We ran r2SCAN+rVV10 on Ag₂CdSiTe₃Se (space group #8) and found that its calculated band gap is 0.66 eV.